Formula  Space group  Method  Remark  Result
AgAs3Cu4O12  C2/c  HSE  -  calculated lowest direct bandgap 3.35 eV
CsSe2TbTeZn  Cmcm  HSE  4f levels left out  calculated lowest direct bandgap 2.76 eV; calculated E_gap with SO coupling 2.51 eV; calculated direct band gap with SOC 2.58 eV